reduced-density amorphous InGaZnO₄ (ρ = 5.53 g cm⁻³), 11 O atoms (those within 4 Å of the defect) at an O vacancy (charge +2; the missing O was bonded to 2 In, 1 Ga and 1 Zn; nearest metals Ga at 2.0 Å, Zn at 2.0 Å, In at 2.2 Å, In at 2.7 Å and In at 2.8 Å) | r2SCAN (remark: not checked against measurements; a learned potential made the glass; without the cell's charged background, about 0.2 eV higher per unit of positive charge) | mean initial-state O 1s binding-energy shift (relative to the same atoms without the defect): 0.34 eV